Formula; Space group; System; Theory; Remark; Result
gaseous SnO2; -; name: tin dioxide; ωB97M-V//ωB97X-D3(BJ); "not checked against measurements; spin-contaminated"; vertical photodetachment energy of the anion 3.17 eV
pristine CoSi2(111) terminated by a complete Si–Co–Si triple layer; -; "C atom (bonded to 3 H and C; one of 4 alike) of intact adsorbed Si(OEt)4, adsorbate coverage of 0.91 per nm²"; r2SCAN ΔSCF on r2SCAN+rVV10 geometries; "its lab check passed, but had no case like this; the hole is probably overscreened in this small cell"; Fermi-referenced C 1s XPS binding energy calibrated to a single measured peak 285.13 eV
dissociation of adsorbed CH3CHCH2 into adsorbed CH3CHCH and H on Rh(211); -; -; r2SCAN+rVV10//rev-vdW-DF2; "not checked against measurements; the slab's lower magnetic state isn't used"; reaction energy at infinite separation of the adsorbed species -0.03 eV
Mo(110)-(2×1) with 0.5 ML of O in threefold hollow sites; -; Si atom (bonded to 3 H, and to 2 Mo of the surface) of intact adsorbed Si2H6, adsorbate coverage of 0.89 per nm²; r2SCAN+rVV10; partly dissociated, with a bond stretched by over 18%; "minimum bond distance r_min(Si–H) 1.49 Å; max. Si-H bond distance 1.66 Å; closest Si–Mo contact distance to the surface 2.59 Å; maximum Si–Mo bond distance to the substrate 2.63 Å; height h above the top non-H atom of the adsorbate-free slab 1.2 Å"
amorphous oxide with a metal composition of In:Ga:Zn = 2:1:1; -; "Zn atom (neighbours O at 1.98, 2.00, 2.11, 2.14 and 2.24 Å; nearest metal Ga at 2.85 Å; 2.56 Å from the defect) at interstitial H (charge +1; as a hydroxyl; nearest metals Ga at 2.4 Å, In at 2.5 Å, Zn at 2.6 Å, In at 2.6 Å and Zn at 3.0 Å)"; r2SCAN; "not checked against measurements; a learned potential made the glass; without the cell's charged background, about 0.2 eV higher per unit of positive charge; with the core hole its sign may differ"; "initial-state chemical shift of the Zn 1s binding energy from its mean in the defect-free film -0.04 eV; initial-state Zn 1s core-level binding energy shift relative to the same atom in the defect-free structure -0.17 eV"
dissociative electron ionisation of an isolated SiBrI molecule giving neutral SiBr, I⁺ and 2 outgoing electrons; -; -; CCSD(T)//ωB97X-D3(BJ); not checked against measurements; thermochemical reaction threshold ΔE(0 K) 13.07 eV
near-interfacial V_O defect containing 2 added F atoms, a-Al2O3 on a-SiO2; -; 0.6 Å into the a-Al2O3 from interface 1; HSE06; one site in one model; total spin moment in charge state 0 0.00 Bohr magnetons
dissociation of adsorbed Si3H8 into adsorbed SiH3SiH2 and SiH3 on the Si-terminated (112) surface of tetragonal WSi2; -; -; harmonic transition-state theory on RPBE//rev-vdW-DF2; the reactant is unbound in this method, so this means little; "log10 of the forward rate constant in s⁻¹ at 200 °C 4.4; log10 of the forward rate constant in s⁻¹ at 300 °C 5.8; log10 of the forward rate constant in s⁻¹ at 400 °C 6.7"
hydroxylated monoclinic HfO2(-111), with 2.3 terminal OH and 2.3 bridging OH per nm²; -; "I atom (in HfI3; bonded to Hf) of reacted HfI4 (split into HfI3 (on Hf and O) and I (on Hf)), coverage 0.76 per nm²"; r2SCAN+rVV10; other products may be lower; "I–Hf bond length 2.73 Å; height h above the top non-H atom of the adsorbate-free slab 2.8 Å"
NF3 adsorbate on a clean TiN(100) substrate; -; adsorbed without dissociation, 0.86/nm²; r2SCAN+rVV10; "the program warned about an electronic state; at best metastable, as a reacted form is lower in r2SCAN+rVV10"; "net Bader charge of the adsorbate -0.11 e; ΔΦ 0.00 eV"
bilayer of a-HfO2 on top of a-InGa3Zn2O8; -; mean line of the regular Zn atoms inside the amorphous InGa3Zn2O8 in a stack; HSE06 ΔSCF; one small model of the interface; energy of the Zn 2p3/2 core level below the valence band maximum (VBM) of amorphous InGa3Zn2O8, calibrated to a single measured line 1019.11 eV
C; Fd-3m; Cl on C's site, charge +2, 1 unpaired electron, no free-carrier scattering, 1e20 defects/cm³; HSE06 (partly with r2SCAN force constants) + T-matrix and Boltzmann transport; "the same calculation in r2SCAN missed its lab check on dopants that give free carriers; leaves out scattering by the defect's spin or reorientation; from a small supercell, whose images affect the defect strongly; the force constants are rough"; "phonon thermal conductivity at 300 K with the defect's mass mismatch but unchanged force constants 991 W/(m K); lattice thermal conductivity at 300 K with defect scattering from force-constant changes only 692 W/(m K)"
the gas-phase dissociation AlMe(NMe2) → AlMe + NMe2; -; -; r2SCAN-D4//ωB97X-D3(BJ); not checked against measurements; bond strength (BDE, 0 K) 2.50 eV
gas-phase dissociation Rh(hfac)(C2H4) → Rh(hfac) + C2H4; -; hfac: hexafluoroacetylacetonato; B2GP-PLYP-D3(BJ)//ωB97X-D3(BJ); "not checked against measurements; a ground state's spin is unsure"; bond strength (BDE, 0 K) 1.91 eV
pair of neutral Co and Kr atoms in vacuum; -; lowest-energy state found, with respect to the isolated atoms; scalar-relativistic r2SCAN; "not checked against measurements; r2SCAN's free Co atom has a configuration that isn't the lowest in CCSD(T)"; "energy relative to the separated atoms at R = 1.5 Å 11.65 eV; energy relative to the separated atoms at R = 1.6 Å 7.479 eV; energy relative to the separated atoms at R = 1.8 Å 3.160 eV; energy relative to the separated atoms at R = 2 Å 1.346 eV; energy relative to the separated atoms at R = 2.2 Å 0.494 eV; energy relative to the separated atoms at R = 2.4 Å 0.161 eV"
a-InGaZnO4 obtained at a quenching rate of 3 K ps⁻¹; -; "metal with a share of the trapped electrons at an O vacancy holding one H (charge -1; with two electrons trapped on metals)"; r2SCAN; "such values missed their lab check; a learned potential made the glass; most sites may ionize in a larger cell; most sites are probably less stable than at charge +1"; "magnitude of the ⁶⁷Zn quadrupole coupling constant C_Q, averaged over 6 sites where the metal is Zn 20.5 MHz; min abs(C_Q) of ⁶⁷Zn over 6 sites where the atom is Zn 13.3 MHz; ⁶⁷Zn C_Q magnitude (max of 6 Zn sites) 29.3 MHz; 1σ dispersion in the magnitude of C_Q (e²qQ/h) for ⁶⁷Zn over 6 zinc sites 6.1 MHz"
substrate-free Hf0.5Zr0.5O2 film with a thickness of 6 cation layers, cut parallel to the (100) plane of the polar Pca21 crystal; -; [001] polar axis, Hf and Zr on alternating atomic planes, NH3 adsorbed on both surfaces at 1 per 26 Å² each; LDA on r2SCAN+rVV10 geometries; not checked against measurements; "surface formation energy (mean of both faces, relative to the crystal and free NH3 at 0 K) 0.7 J/m²; relative energy (references: bulk monoclinic P21/c and free NH3, 0 K) 227.9 meV per cation; bulk energy of the parent phase with respect to monoclinic P21/c bulk 43.3 meV per cation; adsorption energy per NH3 relative to the bare film (negative if favorable) -1.793 eV"
V_O near the interface of SiO2 on Si0.5Ge0.5(001), Si0.5Ge0.5 lattice-matched in plane to Si; -; 5.6 Å from interface 2 in a-SiO2, coordinated by 2 Si; r2SCAN; "one site in one model; shallow levels aren't counted"; charge state with the lowest formation energy at every Fermi level in the Si0.5Ge0.5 gap 0.00 e
quartz (SiO2); P3221; Si(i) defect, charge +4, atom: Si with 4 O at 1.56 to 1.75 Å and 1 Si at 2.62 Å, part of the defect; r2SCAN; -; "QTAIM atomic charge of Si in the ground state 3.20 e; Si Bader charge variation ΔQ with respect to the perfect lattice -0.03 e"
CuAl2; I4/mcm; Nb on Cu's site; r2SCAN; -; "point-defect relaxation volume from a 192-site supercell calculation 15.6 Å^3; d_min(defect–Cu) 2.49 Å; Bader charge of the Nb defect atom -0.85 e"
4H-SiC; P63mc; N on C's site, 4H polytype, hexagonal (h) C site, charge +1, no free-carrier scattering, 1e20 defects/cm³; HSE06 (partly with r2SCAN force constants) + T-matrix and Boltzmann transport; the same calculation in r2SCAN missed its lab check on dopants that give free carriers; "mode-averaged phonon scattering rate at 2 THz due solely to defect-induced mass disorder 0.00035 ns⁻¹; mode-averaged phonon scattering rate at 3 THz due solely to defect-induced mass disorder 0.0018 ns⁻¹; mode-averaged phonon scattering rate at 4 THz due solely to defect-induced mass disorder 0.0058 ns⁻¹; mode-averaged phonon scattering rate at 6 THz due solely to defect-induced mass disorder 0.032 ns⁻¹; mode-averaged phonon scattering rate at 8 THz due solely to defect-induced mass disorder 0.17 ns⁻¹; mode-averaged phonon scattering rate at 12 THz due solely to defect-induced mass disorder 0.21 ns⁻¹"
dissociative electron ionisation of an isolated BOBr molecule giving neutral BO, Br⁺ and 2 outgoing electrons; -; -; ωB97M-V//ωB97X-D3(BJ); not checked against measurements; thermochemical reaction threshold ΔE(0 K) 16.13 eV
dissociation of adsorbed CH3CH into adsorbed CH2CH and H on Ru(0001); -; -; harmonic transition-state theory on rev-vdW-DF2; this method missed its lab check on barriers; "log10 of the forward rate constant in s⁻¹ at 200 °C 10.3; log10 of the forward rate constant in s⁻¹ at 300 °C 10.7; log10 of the forward rate constant in s⁻¹ at 400 °C 11.0; log10 kb (s⁻¹ per site, unit coverages) at 300 °C 7.6"
gas-phase reaction La(OEt)3 → La(OEt)2 + OEt; -; -; r2SCAN-D4//PBE0-D3(BJ); not checked against measurements; enthalpy of bond dissociation at 298 K 422.1 kJ mol⁻¹
clean Cu(111) surface; -; "reaction [C2H5S]* + HfCp(NMe2)3 → NMe2* + [C2H5S]Hf(C5H5)(NMe2)2 (HfCp(NMe2)3 = (cyclopentadienyl)tris(dimethylamido)hafnium) at a full inhibitor layer of ethanethiol (bound by EtSH → C2H5S* + ½ H2; 6.1 per nm²), 1.48 nm² supercell"; rev-vdW-DF2//r2SCAN+rVV10; "not checked against measurements; a surface atom is drawn up, over an unknown barrier"; adsorbed-product state energy with respect to the isolated reactants 1.93 eV
fragmentation pathway [SiF2(NH2)]⁺ → SiF(NH2) + [F]⁺ (gas phase); -; -; ωB97M-V//ωB97X-D3(BJ); not checked against measurements; dissociation energy at 0 K 14.34 eV
amorphous oxide with a metal composition of In:Ga:Zn = 2:3:1; -; "O atom (bonded to 3 Ga; 2.87 Å from the defect) at interstitial H (charge -1; as H on metal; nearest metals Ga at 1.5 Å, Ga at 1.9 Å, Ga at 3.1 Å, Ga at 3.6 Å and In at 3.8 Å)"; HSE06 on r2SCAN geometries; "such values missed their lab check; a learned potential made the glass; usually not the lowest form at this charge; includes a lasting rearrangement of the glass"; ¹⁷O quadrupole coupling C_Q (eQV_zz/h) 5.61 MHz
CoCl2(10-14) with one added CoCl2 unit; -; reaction Co(CH3)* + Cl* + CH4(g) → Co(CH3)2* + HCl(g) at the added Co atom (originally bonded to 4 Cl), 1.49 nm² cell; r2SCAN+rVV10; "not checked against measurements; another spin state is close in energy"; reaction energy for uptake of the ligand 1.85 eV
tetragonal PbTiO3(001) thin film (space group P4mm) with aluminum (001) top and bottom electrodes shorted together; -; 17 cation planes thick, ending in PbO, fcc Al strained to fit the film, abrupt single-domain model; r2SCAN+rVV10; "not checked against measurements; a band edge is near the Fermi level in r2SCAN+rVV10, so carriers may spill into the film"; out-of-plane polarization at the film center normalized to the bulk value 96 %
interstitial H in amorphous In-Zn oxide (In:Zn = 5:1); -; charge -1, with H bonded to Zn at 1.76 Å, In at 2.01 Å, and 2.63 Å from the nearest O; r2SCAN; "a learned potential made the glass; this method's wavenumbers just missed their lab check"; "maximum harmonic vibrational wavenumber of H 1172 1/cm; net Bader charge of H -0.44 e"
GaN; -; Ga(N) defect, total spin moment of 3 μB in the +1 charge state and 2 μB in the 0 charge state; HISS; such values missed their lab check; "PL FWHM (0 K, electron capture, initial charge +1) 0.42 eV; spectral width of the emission at T = 0 K (h⁺ capture, initial q = 0) 0.40 eV"
clean Si(001)-(2×1) surface; -; band of the Ge-H stretch of GeH bonded to three Si (one mode per cell) at the reacting site after the step AsH3(g) → AsH2* + H* (at neighbouring atoms of two dimers in one row (bare Si and bare Ge)), cell area 2.4 nm²; r2SCAN+rVV10; the product may have lower forms; "wave number (harmonic) 2094 1/cm; anharmonic wavenumber estimated from a Morse potential 2014 1/cm; harmonic frequency with H replaced by D 1491 1/cm"